First-principles data

## NiTa8 (I4/mmm)
EAM (force field) results
remark: without LO-TO splitting
highest zone-center phonon frequency: 160 cm⁻¹

## Pd7Rh (Fm-3m)
PBEsol results
remark: without LO-TO splitting
highest zone-center phonon frequency: 242 cm⁻¹

## BaO8S2Zn (P-3)
MACE-MPA-0 (machine-learned potential) results
remark: without LO-TO splitting
highest zone-center phonon frequency: 1083 cm⁻¹

## Ag10Au2BiIn3 (Pmmm)
MACE-MPA-0 (machine-learned potential) results
remark: without LO-TO splitting
highest zone-center phonon frequency: 136 cm⁻¹

## Cd2Pd6B (Fm-3m)
PET-MAD-S 1.6 (machine-learned potential) results
remark: without LO-TO splitting
highest zone-center phonon frequency: 568 cm⁻¹

## CuSb3Ta2 (P-4m2)
SOGGA results
remark: without LO-TO splitting
highest zone-center phonon frequency: 212 cm⁻¹

## VMo6Cr (Cmmm)
PBEsol results
remark: without LO-TO splitting
highest zone-center phonon frequency: 291 cm⁻¹

## C4H8N10S8 (P-1)
r²SCAN+D3(BJ) results
remark: without LO-TO splitting
highest zone-center phonon frequency: 3379 cm⁻¹

## C3H20N4O10 (Fmm2), at 4 GPa
r²SCAN+D3(BJ) results
remark: without LO-TO splitting
highest zone-center phonon frequency: 3518 cm⁻¹

## Al4As2GaSb3 (I-4m2)
PET-OMat-S+D3(BJ) (machine-learned potential) results
remark: without LO-TO splitting
highest zone-center phonon frequency: 359 cm⁻¹

## InPd2Te (P-6m2)
BLYP results
remark: without LO-TO splitting
highest zone-center phonon frequency: 146 cm⁻¹

## C3MoTa3W2 (P3m1)
MACE-MPA-0 (machine-learned potential) results
remark: without LO-TO splitting
highest zone-center phonon frequency: 624 cm⁻¹